DFT results

1. elementary step CH₂N* → CH₂* + N* over Mo/N-terminated β-Mo₂N(001): harmonic transition-state theory on rev-vdW-DF2 (remark: this method missed its lab check on barriers) log10 of the rate constant of the forward reaction in s⁻¹ at 200 °C 0.5, log10 of the rate constant of the forward reaction in s⁻¹ at 300 °C 2.8, log10 of the rate constant of the forward reaction in s⁻¹ at 400 °C 4.4, log10 of the reverse rate coefficient in s⁻¹ per surface site at 300 °C, for unit coverages of the reacting species -2.0
2. bond cleavage in adsorbed SiClN(C(CH₃)(NCH(CH₃)₂))(CH(CH₃)₂) yielding the adsorbates SiN(C(CH₃)(NCH(CH₃)₂))(CH(CH₃)₂) and Cl on NiSi(111) with mixed Ni/Si termination: harmonic transition-state theory on rev-vdW-DF2 (remark: this method missed its lab check on barriers; the surface itself rearranges) log10 of the rate constant of the forward reaction in s⁻¹ at 200 °C 9.7, log10 of the rate constant of the forward reaction in s⁻¹ at 300 °C 10.3, log10 of the rate constant of the forward reaction in s⁻¹ at 400 °C 10.7